Computed values

Within PBEsol, Pb substituting for In in ScInSi2O7 (space group C2) (1 in 4) is found to have a substitution energy of 2.22 eV.